tetragonal Al2 Ba1 O6 Ti1 [P4/mmm] was studied in PBEsol, where its average electron effective mass equals 0.92 mₑ.

trigonal Al2 Ga1 N3 [P3m1] was studied in LDA, where its average electron effective mass equals 0.30 mₑ.

Measurements on SiO2 (amorphous) find an electron mass of 0.5 m_e (film, tunnelling effective mass, thermally grown thin oxide, Fowler-Nordheim tunnelling). hexagonal SiO2 (silica) [P6_322] (biaxial ε∥ = -1.2%, (0001) plane) was studied in PBEsol, where its average electron effective mass equals 0.56 mₑ.

orthorhombic Bi1 Li3 O4 [Pmn2_1] was studied in TPSS, where its average electron effective mass equals 0.51 mₑ.

rhombohedral Ca1 Cd1 F4 [R-3m] (biaxial ε∥ = +1.5%, (10-10) plane) was studied in LDA, where its average electron effective mass equals 0.54 mₑ.

monoclinic ordered W0.25Mo0.75O3 [Pm] (uniaxially strained by +2.4% along [100]) was studied in rev-vdW-DF2, where its average electron effective mass equals 1.17 mₑ.

Experimentally, unstrained TiO2 (anatase, I41/amd) has an electron mass of 1 m_e (smallest effective mass, slightly oxygen-deficient). rutile titanium dioxide [P4_2/mnm] (+3% (001) biaxial strain, out-of-plane dimension fixed) was studied in PBEsol (remark: doubtful), where its average electron effective mass equals 0.84 mₑ.

TiGeN2O [Cc] (+1.5% shear strain between [001] and [100]) was studied in PBE (remark: doubtful), where its average electron effective mass equals 2.04 mₑ.

Within PBEsol, B1 rubidium hydride (biaxial ε∥ = -2%, (001) plane) is found to have an average electron effective mass of 0.45 mₑ.

tetragonal ordered Mg0.8Cd0.2O [I4/mmm] was studied in PBEsol, where its average electron effective mass equals 0.33 mₑ.

Within PBE, tetragonal ordered ZnS0.5Se0.5 [P-4m2] (biaxial ε∥ = +0.75%, (110) plane) is found to have an average electron effective mass of 0.13 mₑ.

Within PBEsol, rhombohedral Mg1 S4 Se1 Zn4 [R3m] is found to have an average electron effective mass of 0.16 mₑ.

monoclinic ordered Si0.75Ge0.25O2 [C2] (+3.38% shear deformation between [010] and [001]) was studied in SCAN, where its average electron effective mass equals 0.58 mₑ.

Within PBEsol, trigonal Al2 Ga1 In1 O6 [P-3m1] is found to have an average electron effective mass of 0.28 mₑ.

Within PBE, SnWO5 [Pmn21] is found to have an average electron effective mass of 0.74 mₑ.

Within PBE, SnGe3Si2N8 [Pm] (+6.75% shear strain between [001] and [010]) is found to have an average electron effective mass of 0.31 mₑ.

A sheet of ordered HfS0.5Se1.5 was studied in PBEsol (remark: doubtful), where its average electron effective mass equals 0.33 mₑ.

Within PBE, monoclinic Cu7 In1 O4 [C2/m] is found to have an average electron effective mass of 0.16 mₑ.

Within PBEsol, monoclinic O5 Si1 W1 [Pm] is found to have an average electron effective mass of 2.30 mₑ.

HfGeO4 [P-421m] was studied in AM05, where its average electron effective mass equals 0.42 mₑ.

orthorhombic P2 Sr2 Zn1 [Ibam] was studied in mBJ, where its average electron effective mass equals 0.69 mₑ.

tetragonal strontium tungstate was studied in PBEsol, where its average electron effective mass equals 2.92 mₑ.

Within mBJ, tetragonal La1 Na1 O6 Zr2 [I-42m] is found to have an average electron effective mass of 4.06 mₑ.

tetragonal Ca1 O6 Sn1 Sr1 Ti1 [I-4] (biaxial ε∥ = -1%, (100) plane) was studied in PBE (remark: doubtful), where its average electron effective mass equals 0.73 mₑ.

Within r2SCAN, rhombohedral ordered Mg0.8Cd0.2S [R3m] is found to have an average electron effective mass of 0.28 mₑ.

Within PBE, LaScO3 [P3m1] is found to have an average electron effective mass of 1.04 mₑ.

Within PBE, monoclinic Hf1 Pt1 S2 Se2 [Pm] (+4.5% shear deformation between [010] and [100]) is found to have an average electron effective mass of 0.50 mₑ.

orthorhombic Al3 Ga1 In1 P5 [Imm2] was studied in PBEsol, where its average electron effective mass equals 0.36 mₑ.

Within RPBE, cristobalite-like boron phosphate (uniaxially strained by -1% along [110]) is found to have an average electron effective mass of 0.59 mₑ.

Within r²SCAN+D3(BJ), cubic cesium lead chloride is found to have an average electron effective mass of 0.28 mₑ.

cubic Ba1 Ca1 O6 Ti2 [Fm-3m] (biaxial ε∥ = -1.5%, (111) plane) was studied in PBEsol (remark: doubtful: the result may have an error that comes from the set-up or the analysis), where its average electron effective mass equals 0.54 mₑ.

SnHf3O8 [P3m1] (-1% biaxial strain in the (10-10) plane) was studied in PBE, where its average electron effective mass equals 1.04 mₑ.